Calculated properties

With DFT (r2SCAN), we obtain for LiSbS2 in #15 an ion-clamped dielectric constant of 9.33, a lowest zone-center optical phonon frequency of 56 cm-1, a max. Gamma-point phonon frequency (incl. LO/TO splitting) of 336 cm-1 and an average polar-mode frequency ⟨ω⟩ of 64 cm-1. Calculations on Li3SrPb2 in #191 with DFT-PBEsol yield a magnetic moment of 0.00 μB per atom.